{"formula": "monoclinic Pt₃SSe₇Sn", "sg": "Pm", "case": "neutral V_{Pt} (next to 1 S and 5 Se), calculated in a cell of 24 atoms", "xc": "r²SCAN", "density of states within about 0.4 eV of the Fermi level [states/eV per atom]": 0.328}
{"formula": "cubic InSn", "sg": "Pm3̄m", "xc": "LDA", "remark": "doubtful", "density of states within about 0.4 eV of the Fermi level [states/eV per atom]": 0.562}
{"formula": "monoclinic Ni₃PdSi₄", "sg": "Pm", "case": "neutral Si_{Ni} (site 3 of 3), calculated in a cell of 32 atoms", "xc": "PBEsol", "density of states within about 0.4 eV of the Fermi level [states/eV per atom]": 0.326}
{"formula": "rhombohedral CGa₄", "sg": "R3̄m", "xc": "PBE", "density of states within about 0.4 eV of the Fermi level [states/eV per atom]": 0.296}
{"formula": "Ba2CaOsO6", "sg": "Fm-3m", "case": "neutral Ba vacancy, 30-atom cell", "xc": "PBEsol", "remark": "doubtful", "density of states within about 0.4 eV of the Fermi level [states/eV per atom]": 0.461}
{"formula": "monoclinic Be₄HfSi₄Ti₃", "sg": "P2/m", "case": "neutral V_{Ti} (site 3 of 3), calculated in a cell of 24 atoms", "xc": "PBEsol", "density of states within about 0.4 eV of the Fermi level [states/eV per atom]": 0.361}
{"formula": "hexagonal Pt₂Si", "xc": "PBEsol", "density of states within about 0.4 eV of the Fermi level [states/eV per atom]": 0.214}
{"formula": "ZrSnS2Se2", "sg": "P2/m", "case": "Cl substituting for Se, under +3% of biaxial strain in the (100) plane (on the ordered crystal's own axes), 12.5% Cl", "xc": "LDA", "density of states within about 0.4 eV of the Fermi level [states/eV per atom]": 0.233}
{"formula": "hexagonal Si₃Ta₅", "sg": "P6₃/mcm", "case": "neutral V_{Si}, calculated in a cell of 32 atoms", "xc": "PBE", "density of states within about 0.4 eV of the Fermi level [states/eV per atom]": 0.639}
{"formula": "NbAs2", "sg": "I4/mmm", "xc": "LDA", "density of states within about 0.4 eV of the Fermi level [states/eV per atom]": 0.498}
{"formula": "tetragonal Co₃FeNi₃Pt", "sg": "P4̄m2", "xc": "PBEsol", "density of states within about 0.4 eV of the Fermi level [states/eV per atom]": 1.092, "spin polarisation near the Fermi level [%]": -54.07, "largest spin moment on one atom [μB]": 2.646}
{"formula": "trigonal Mo₃P₅TaW", "sg": "P3m1", "case": "C_{P} (site 4 of 5), 1-in-20 replacement", "xc": "LAK", "density of states within about 0.4 eV of the Fermi level [states/eV per atom]": 0.350}